Simulation summary

| Compound | Space group | Case | Method | ΔHf [eV per atom] |
|---|---|---|---|---|
| Zr3Se3S | Cm | - | r²SCAN+rVV10 | -1.6 |
| Sr2YTaO6 | P21/c | - | r²SCAN+rVV10 | -3.5 |
| AgCuMgSnTe4 | I-4 | - | r²SCAN+rVV10 | -0.3 |
| Ho4Ni4Ga16H | Cm | no spin | DFT (r2SCAN) | -0.5 |